Within rev-vdW-DF2, the band of the bend of OH bonded to Si (the highest in wavenumber of 3 such; one mode per cell) at the reacting site before the step O-H* + (O)2Hf(C5H5)(NMe2)* → (O)3Hf(C5H5)* + HNMe2 (earlier: HfCp(NMe2)3 binds at O-H and loses NMe2 as HNMe2, then the grafted group loses NMe2 as HNMe2 to another O-H) on amorphous SiO2 with a surface OH density of 4.1 nm⁻² (1.5 nm² surface cell) (remark: not checked against measurements; one small patch, and a learned potential made the glass) is found to have an IR intensity per cell from the dynamic dipole normal to the surface of 18 km/mol.

Within rev-vdW-DF2, the band of the O-H stretch of OH bonded to Ga and In (one mode per cell) at the reacting site before the step O-H* + Si2Cl6 → O-Si(SiCl3)Cl2* + HCl (SiCl3 = trichlorosilyl) on amorphous InGaZnO4 with a surface OH density of 6.9 nm⁻² (1.2 nm² surface cell) (remark: not checked against measurements; one small patch, and a learned potential made the glass) is found to have an IR intensity per cell from the dynamic dipole normal to the surface of 11 km/mol.

The band of the bend of GeH bonded to three Ge (2 modes per cell) at the reacting site after the step AsH3(g) → AsH2* + H* (at the two atoms of one dimer (bare Ge and bare Ge)) on clean Si(001)-2×1, with its top two layers of Ge (2.4 nm² cell) was studied in PBEsol (remark: not checked against measurements; the product may have lower forms), where its IR intensity per cell from the dynamic dipole normal to the surface equals 0.6 km/mol.